Computed values

According to RPBE, monoclinic Mn3Pt7(510) in C2/m, no. 12 has a ΔE_H (RPBE) of -0.37 eV, a RPBE adsorption energy of CH3 of 0.74 eV and a H adsorption energy minus CH3 adsorption energy (RPBE) of -1.10 eV.
According to RPBE, A15 V3Pd(100) has a ΔE_H (RPBE) of -0.778 eV.
According to RPBE, CaIn2Bi in P4/mmm (remark: +0.53 eV on another face) has a ΔE_H (RPBE) of 0.32 eV.
According to RPBE, tetragonal PdCu4(122) in P4_2/m, no. 84 has a ΔE_H (RPBE) of -0.199 eV.